First-principles data

Compound & Space group & Case & Method & Remark & Result & observed \\
\hline
Ag2 Al1 La8 & C2/m, no. 12 & (110) surface plane, film thickness 9.8 Å & PBEsol & - & calculated band gap 0.0 eV & - \\
alpha-Rb2Te & Pnma & (010) surface, 5.5 Å film & PBEsol & - & ionization potential 2.6 eV & Rb2Te (phase not stated): ionisation energy 3.7 eV (photoemission threshold) \\
C6 Mo2 Ti3 W1 & C2/m, no. 12 & neutral vacancy on the C sublattice (next to 2 Mo, 3 Ti and 1 W), simulation box of 36 atoms & HSE06 & - & density of states within about 0.4 eV of the Fermi level 0.262 states/eV per atom & - \\
W2RuPt & I4/mmm & - & r2SCAN & - & lattice constant a 3.902 Å; lattice constant c 7.847 Å; density 18.45 g/cm³; mean distance to the nearest neighbour 2.759 Å; shortest distance between two atoms 2.759 Å & - \\
Na10 Sn12 Sr1 & I-43m, no. 217 & Mg substituting for Na (4-fold site), substitution level 1/20 & BEEF-vdW & doubtful: it includes the strain energy of another functional's geometry & substitution energy 0.8 eV & - \\
Cu1 La1 Ru1 Y1 & F-43m, no. 216 & (110) surface plane, film thickness 7.3 Å & WC & - & work function 2.6 eV & - \\
Al8 La3 Sr1 & Cm, no. 8 & neutral vacancy on the La sublattice (next to 12 Al, 1 La and 3 Sr), simulation box of 36 atoms & r²SCAN+SOC & - & density of states within about 0.4 eV of the Fermi level 0.513 states/eV per atom & - \\
V3Rh2Pt & P4/mmm & (110) surface, 5.7 Å film & optB88-vdW & doubtful: it includes the strain energy of another functional's geometry & surface energy 2.7 J/m² & - \\